## CuTa₂P₃F₃ in No. 8
PBE+D3(BJ) results
⟨d⟩ from the Cu site to its 2 NNs: 2.350 Å